LDA run on Mn3CrMg2S8 (space group R-3m, No. 166), P_{S} (next to 1 Mg and 3 Mn), 1 in 16 (remark: doubtful: it includes the strain energy of another functional's geometry) finished: substitutional energy = -1.10 eV
GGA-PBEsol run on Pb5S2SeTe2(010) (space group C2/m, No. 12), 8.7 Å film finished: electron affinity χ = 3.72 eV
HISS+SOC run on Sb2SSeI2 (space group Pm, No. 6), ultrathin sheet, 2 layers (remark: doubtful) finished: electron affinity χ = 4.62 eV
r2SCAN+D3(BJ)-ATM run on VBr2I (space group Cmcm), Se substituting for Br, 1 in 16 (remark: doubtful: the cells may differ in a second way, such as a distortion that only some of them made, so their differences needn't come from the stated change) finished: density of states N(E) averaged over approximately EF ± 0.4 eV = 0.337 states/eV per atom, spin polarization near the Fermi level = 98.30 %
HSE06 run on Tl3Cs2Br5 (space group C2/m, No. 12), Pb_{Tl} (6-fold site), 1 in 9 finished: calculated widest DOS gap near the Fermi level EF = 3.287 eV, calculated occupied-unoccupied gap = 0.000 eV
GGA-PBEsol run on Sr2ScBiO6 (space group P21/c), Y substituting for Sr, 1 in 8 finished: calculated occupied-unoccupied gap = 0.000 eV
SCAN+rVV10 run on PtS2 (space group Pbca, No. 61), ultrathin sheet, 2 layers finished: E_vac − E_VBM = 5.67 eV
HSEsol run on MoCa2O5(100) (space group C2, No. 5), 12.9 Å film finished: calculated bandgap = 4.17 eV
LDA run on Hf3Ca2O8(100) (space group C2/m, No. 12), 15.7 Å film finished: electron affinity χ = 0.91 eV
EAM (force field) run on Cu5Au2Pd4 (space group C2/m, No. 12) (remark: without LO-TO splitting) finished: highest phonon wavenumber at q = 0 (without LO–TO splitting) = 205 cm⁻¹
GGA-PBEsol run on PtCo2 (space group I4/mmm, No. 139) finished: atomic volume = 12.1 Å³ per atom
r²SCAN run on PdCu2GeSe4 (space group I-42m, No. 121), Cl_{Se}, 1 in 16 finished: a-axis length = 5.775 Å, cell parameter along the c axis = 10.46 Å, ⟨d⟩ from the doped site to its 4 NNs = 2.793 Å, per-atom volume change ΔV/V0 = 0.466 %
r²SCAN run on thortveitite (Sc2Si2O7) (space group C2/m), K substituting for Sc, 1 in 6 finished: net μ_spin per cell = 2 μB, maximum local spin moment = 0.272 μB
LDA run on Ni4Ca3Si4N3 (space group I4/mmm, No. 139), Al_{Si} (site 1 of 2), 25% Al finished: density of states N(E) averaged over approximately EF ± 0.4 eV = 0.286 states/eV per atom
r²SCAN run on La2Sc (space group R32), K substituting for La (next to 6 La and 6 Sc), 1 in 16 finished: a-axis length = 6.363 Å, cell parameter along the c axis = 17.14 Å, ⟨d⟩ from the doped site to its 12 NNs = 3.759 Å, per-atom volume change ΔV/V0 = 1.795 %
HSE06 run on Ni3Ba (space group P63/mmc, No. 194) finished: calculated bandgap = 0.00 eV
r²SCAN run on powellite (MoCaO4), vanadium dopant on a Ca site, 1 in 8 finished: a-axis length = 5.194 Å, cell parameter along the c axis = 11.37 Å, ⟨d⟩ from the doped site to its 8 NNs = 2.403 Å, per-atom volume change ΔV/V0 = -1.385 %
optB88-vdW run on Al5YN6 (space group P2/m, No. 10) (remark: doubtful: it includes the strain energy of another functional's geometry) finished: formation energy = -1.43 eV atom⁻¹
HSE06 run on HfAuAg (space group P4/nmm), neutral Hf vacancy, 24-atom cell, from the pure elements (remark: doubtful: it includes the strain energy of another functional's geometry) finished: energy of formation = 3.32 eV
PET-OMat-S (machine-learned potential) run on Ti3ZrHfN5 (space group R3m, No. 160), neutral Ti_{Hf}, 40-atom cell, from the pure elements finished: energy of formation = 0.06 eV
HSE06 run on Ga6Fe6Sc (space group C2/m, No. 12), Si_{Ga} (site 2 of 3), 1 in 12 (remark: doubtful: it includes the strain energy of another functional's geometry) finished: substitutional energy = -0.10 eV
r2SCAN+D3(BJ)-ATM run on RhRuZrMg(110) (space group F-43m, No. 216), 4.5 Å film finished: density of states N(E) averaged over approximately EF ± 0.2 eV = 0.994 states/eV per atom
HSE06 run on Ba2AgSbO6 (space group I4/m), (100) surface, 8.4 Å film finished: E_vac − E_VBM = 6.50 eV
HSE06 run on Al5Co2 (space group P63/mmc, No. 194), Ni_{Co} (6-fold site), 1 in 8 finished: substitutional energy = -0.49 eV
r²SCAN run on CdHg3S2TeSe (space group Amm2) finished: ρ = 7.015 g/cm3, mean NN distance = 2.620 Å, a-axis length = 4.354 Å, b lattice parameter = 8.705 Å, cell parameter along the c axis = 12.30 Å, average distance between Te and its 4 nearest neighbours = 2.786 Å
r2SCAN+SOC run on Pd6YSb4 (space group P-6m2, No. 187), P_{Sb} (6-fold site), 1 in 12 finished: density of states N(E) averaged over approximately EF ± 0.4 eV = 0.425 states/eV per atom
BEEF-vdW run on TiNb5Co3Ni3 (space group Imm2) (remark: doubtful: it includes the strain energy of another functional's geometry) finished: TiNb5Co6–TiNb5Ni6 mixing energy (Immm endmembers as reference) = 7.002 meV/atom
HSE06 run on Ru2TiGe, (110) thin film, about 8 Å thick, with Sn for the outermost Ge finished: work function φ = 4.27 eV
r²SCAN run on Nb4N5(110) (space group I4/m, No. 87), 19.3 Å film finished: specific surface energy = 2.34 J m-2
PBEsol+DMFT run on Cu2NiTi, (001) thin film, about 10 Å thick ({001} on the underlying tetragonal axes) finished: largest lasting magnetic moment of any d shell in the paramagnetic regime = 0.180 μB, largest instantaneous d-shell moment m_inst = 1.652 μB, quasi-particle mass in units of the bare band mass = 1.190
r²SCAN run on AlGaCa6(100) (space group I4/mmm, No. 139), 7.9 Å film finished: specific surface energy = 0.60 J m-2
LDA run on KCsO (space group C2/m, No. 12) (remark: doubtful) finished: harmonic mean of the directional hole effective masses = 4.058 m_0